Simulation summary

We ran r²SCAN+rVV10 on a shorted capacitor of polar (Pca21) Hf0.5Zr0.5O2 (001) between Ti-ended TiN(111) electrodes (8 cation planes thick, ordered alloy, rock-salt TiN strained to fit the film, abrupt single-domain model, polarization counted from cubic fluorite, with Ti in place of all the outermost cations at its top interface, polarized away from the top interface) (remark: the same calculation in HSE06 missed its lab check; the film became distorted at an interface) and found that its Φ_n (P pointing away from the interface) is 1.28 eV, its n-type Schottky barrier with polarisation pointing towards the interface is 0.48 eV, its hole SBH at the interface on the tail side of the polarization vector is 3.29 eV and its hole Schottky barrier height with polarization pointing toward the interface is 4.09 eV.
When the dissociation of adsorbed HCHO into adsorbed HCO and H on the Al/Sc-terminated Al3Sc(111) surface is calculated with rev-vdW-DF2, the breaking C-H bond distance at the TS is 1.72 Å, the magnitude of the imaginary frequency at the transition state in the rigid-slab approximation is 810 cm-1, the net Bader charge on the adsorbate in the activated complex is -1.97 e and the ZPE difference between transition state and initial state is -0.16 eV.
When splitting of chemisorbed CH3Br into adsorbed CH3 and a bromine adatom on Si-terminated TaSi2(10-12) is calculated with harmonic transition-state theory on rev-vdW-DF2 (remark: this method missed its lab check on barriers), the log10 of the rate constant of the forward reaction in s⁻¹ at 200 °C is 4.5, the log10 of the rate constant of the forward reaction in s⁻¹ at 300 °C is 5.9, the log10 of the rate constant of the forward reaction in s⁻¹ at 400 °C is 7.0, the log10 of the backward rate constant in site⁻¹ s⁻¹ at 300 °C and unit coverages is -8.8 and the log10 of the reactive sticking coefficient at 300 °C is -5.8.
When the gas-phase reaction Co(acac)(CO)2 + H2 → CoH(CO)2 + Hacac (acac: acetylacetonato) is calculated with CCSD(T)//PBE0-D3(BJ) (remark: not checked against measurements; the saddle lies below the separated products; a ground state's spin is unsure; oxidative addition wasn't searched), the Δ‡H (one step, 298 K, from separated reactants) is 106.7 kJ/mol.
When Mo_2 cluster supported on a WSe2 monolayer (not reacted with the substrate) is calculated with rev-vdW-DF2 (remark: the same calculation in r2SCAN+rVV10 missed its lab check; rests on an intact structure that is metastable against reacting with the surface), the energy of the heaped or upright form less the flat-lying form is 0.18 eV.
When a molybdenum-on-titanium substitution (MoTi) in Pb2ZrTiO6 [R3m, #160] is calculated with DD-RSH-CAM (remark: a charge may not be stable; less sure for a partly filled d or f shell; the carriers may be the host's own), the ε(-/2-) − E_v is 2.91 eV and the E_c − ε(-/2-) is 1.48 eV.
When the gas-phase dissociative electron attachment e⁻ + Mo(O2CH)3 → Mo(O2CH)2⁻ (rearranged) + O2CH is calculated with B2GP-PLYP-D3(BJ)//ωB97X-D3(BJ) (remark: not checked against measurements; a ground state's spin is unsure), the reaction threshold energy from thermochemistry at 0 K is 3.63 eV.
We ran r2SCAN on a nitrogen-on-oxygen substitution (NO) in monoclinic HfO2 (charge -1, on the O site with 4 Hf at 2.14 to 2.25 Å, atom: Hf with 6 O at 2.06 to 2.26 Å and 1 N at 2.12 Å, 2.1 Å from the defect) and found that its ground-state Bader charge of Hf is 2.60 e and its defect-induced change in the Bader charge on hafnium is -0.05 e.
When the reaction Al(Cp)* → Al* + (Cp)* on Al-terminated Al3Ti(110) is calculated with RPBE//rev-vdW-DF2 (remark: this method puts whole depositions too far uphill), the reaction energy with each species adsorbed separately is 0.54 eV.
When S replacing Si at the (131) twin boundary of C54-type TiSi2 (1.37 at./nm² of solute, a < b < c) is calculated with RPBE (remark: not checked against measurements), the E_seg (best site, relative to the matching site in bulk TiSi2, negative if bound) is -0.27 eV.
When the reaction Si-O + NH3 → Si-NH2 + H-O of one molecule with one Si-O bond in Si2N2O (amorphous) (for one representative 1.61 Å Si–O bond, attacked Si coordinated by 3 O and 1 N, leaving O by 2 Si, Si–O–Si angle 122°) is calculated with r²SCAN+rVV10 (remark: barely checked against measurements; a learned potential made the glass; probably about 0.2 eV too low, to judge by coupled cluster on molecules; the attacked bond doesn't fully break), the E(TS) − E(free molecule) − E(empty glass) is 2.95 eV.
We ran B2GP-PLYP-D3(BJ)//ωB97X-D3(BJ) on the gas-phase dissociative electron attachment e⁻ + MoF3Cl2 → MoF2Cl2⁻ + F (remark: not checked against measurements) and found that its reaction threshold energy from thermochemistry at 0 K is 1.19 eV.
When a Ga atom (bonded to 4 O; 3.46 Å from the defect) at an O vacancy (charge 0; the missing O was bonded to 1 In and 2 Ga; nearest metals Ga at 1.5 Å, In at 1.9 Å, Ga at 2.4 Å, Ga at 2.7 Å and Ga at 3.5 Å) in In-Ga-O in the amorphous phase (In:Ga at. ratio 3:1) is calculated with r2SCAN (remark: such values missed their lab check; a learned potential made the glass), the NQCC C_Q for Ga-71 is -16.6 MHz and the asymmetry η_Q of the quadrupole coupling tensor is 0.55.
We ran r²SCAN+rVV10 on an in-plane V_S–V_S divacancy in free-standing monolayer 1T-ZrS2 (remark: a shallow level, mostly set by the cell's size; depends on the cell's size; an unsure charge correction; such values missed their lab check) and found that its ε(2+/+) − E_v is 1.02 eV, its E_c − ε(2+/+) is 0.51 eV and its position of the +2/+1 defect transition level relative to E_vac is -5.78 eV.
We ran harmonic transition-state theory on rev-vdW-DF2 on the elementary step Ti(HCl)(NH2)Cl3* → Ti(NH2)Cl3* + HCl* on TiN(100) with mixed N/Ti termination (remark: this method missed its lab check on barriers; freeing the products takes more than this barrier; only an estimate, as no saddle converged; a reactant or product has no intact minimum) and found that its log10 of the rate constant of the forward reaction in s⁻¹ at 200 °C is 11.3, its log10 of the rate constant of the forward reaction in s⁻¹ at 300 °C is 11.4 and its log10 of the rate constant of the forward reaction in s⁻¹ at 400 °C is 11.5.
When a titanium-on-silicon substitution next to a vacant carbon site (TiSi–VC) in 4H-SiC [P63mc, #186] (4H polytype, charge +1, spin 1/2, on the hexagonal site of C and the quasi-cubic site of Si, about Cs symmetry, nucleus: Si with 4 C at 1.88 to 1.93 Å, 4.79 Å from the atom with the most spin) is calculated with HSE06 (remark: the isotropic part lacks core polarization), the Si-29 contact hyperfine constant is -21.3 MHz and the anisotropic HF interaction constant b for ²⁹Si (defined by A∥ = a + 2b) is -3.19 MHz.
When the (31-41) twin boundary in AlB2-type TiB2 is calculated with RPBE (remark: not checked against measurements), the W_sep (work of separation) is 4.22 J m⁻².
We ran r2SCAN on a Ga atom (neighbours O at 1.83, 1.86, 1.86 and 1.86 Å; nearest metal In at 2.99 Å; 4.88 Å from the defect) at an O vacancy (charge +1; the missing O was bonded to 2 In and 1 Ga; nearest metals In at 1.8 Å, Ga at 2.0 Å, Zn at 3.0 Å, In at 3.1 Å and Ga at 3.4 Å) in a-InGaZnO4 at a low density of 4.75 g/cm³ (remark: not checked against measurements; a learned potential made the glass; this method's Ga and In couplings were 30 to 70% too small in two measured radicals; the isotropic part lacks core polarization; this form is never the stable one in HSE06) and found that its ⁶⁹Ga isotropic hyperfine coupling constant is 24.1 MHz, its principal value of A(⁶⁹Ga) with the smallest magnitude is 22.0 MHz, its principal ⁶⁹Ga HFCC (middle in magnitude) is 22.4 MHz and its largest-magnitude ⁶⁹Ga A-tensor principal component is 27.8 MHz.
When O vacancy in amorphous In–Ga–Zn–O with a cation ratio In:Ga:Zn of 1:4:1 (structure 2, 174 atoms per cell) is calculated with r²SCAN + transition-state theory (remark: a learned potential made the glass; not checked against measurements), the activation energy of the defect diffusion coefficient, charge +2, 100–400 °C is 1.08 eV and the log10 of the pre-exponential factor of the diffusion coefficient in cm²/s, q = +2, from 100 to 400 °C is -1.9.
We ran r²SCAN ΔSCF on r²SCAN+rVV10 geometries on an N atom (in a molecule with no bond to the surface; bonded to H and 2 C; donating an H bond to O) of intact adsorbed pyrrole on non-crystalline Al2O3 carrying 7.2 OH per nm² of surface (coverage = 0.90/nm2) (remark: not checked against measurements; one small patch, and a learned potential made the glass; the surface is metastable, as it has a lower form; a bond of the surface opens) and found that its core-level N 1s binding-energy shift (relative to N bonded to H and 2 C in gaseous pyrrole) is -1.37 eV, its initial-state part of the N 1s shift (relative to N bonded to H and 2 C in gaseous pyrrole) is -0.33 eV and its final-state (screening) part of the N 1s shift (relative to N bonded to H and 2 C in gaseous pyrrole) is -1.04 eV.
We ran r²SCAN+rVV10 on a free-standing (110) film of 8 cation layers cut from monoclinic (P21/c) Hf0.5Zr0.5O2 (Hf and Zr in alternate planes, with 5 H2O taken up on each face per 38 Å² cell) (remark: not checked against measurements; some molecules are loosely bound and turn easily; sensitive to the arrangement of H; the k-mesh can miss a band edge) and found that its electron affinity (EA) from the bulk conduction band minimum, higher-vacuum-level face is 2.52 eV and its bulk-referenced electron affinity (lower-vacuum-level side) is 2.28 eV.
When the ZrN/Al0.75Sc0.25N/ZrN stack in short circuit ((0001)-oriented wurtzite film, N-terminated (111) electrodes) (t = 8 cation layers, cation-ordered alloy (minority species in zigzag chains), ZrN (B1) strained to lattice-match the film, monodomain state) is calculated with RPBE on r²SCAN+rVV10 geometries (remark: not checked against measurements; an electrode reconstructed; an interface reacted), the electric field in the film perpendicular to the interfaces (positive in the polarisation direction) is -3.0 MV/cm.
When the intrinsic stacking fault (ISF) on (111) in BAs [F-43m, #216] (p-type, carrier concentration 2×10²⁰ cm⁻³) is calculated with LDA on r²SCAN geometries (remark: not checked against measurements), the planar fault energy is 27.9 mJ/m².
We ran r²SCAN-D4//ωB97X-D3(BJ) on the gas-phase dissociative electron attachment e⁻ + thd → (CH3)3CCCHC(O)C(CH3)3 + O⁻ (parent molecule: the neutral radical of the 2,2,6,6-tetramethyl-3,5-heptanedionato ligand) (remark: not checked against measurements) and found that its reaction threshold energy from thermochemistry at 0 K is 3.89 eV.